Calculated properties

- substrate-free HfO2 film with a thickness of 6 cation layers, cut parallel to the (010) plane of the polar Pca21 crystal, polar axis c, 2×1 cell, bare, doped with 2 Gd for Hf and 1 O vacancy per 53 Å² cell, dopants in the second cation layer at the face with the higher vacuum level before doping: one-shot HSE06 on r2SCAN+rVV10 orbitals and geometries (remark: the same calculation in r2SCAN+rVV10 missed its lab check; includes the doped film's leaving its phase with the dopants in the middle) segregation energy from the film's middle (negative if favorable) 0.011 eV per Gd
- t-Hf0.5Zr0.5O2 (101) slab in vacuum (P42/nmc, 6 cation layers), indexed on a 3.6 × 3.6 × 5.2 Å cell, Hf and Zr in alternate planes, with 2 H2O taken up on each face, doped with 2 Gd for Hf and 1 O vacancy per 45 Å² cell, dopants in the outermost cation layer at the face with the higher vacuum level before doping: LDA on r2SCAN+rVV10 geometries (remark: the same calculation in r2SCAN+rVV10 missed its lab check) segregation energy from the film's middle (negative if favorable) -0.251 eV per Gd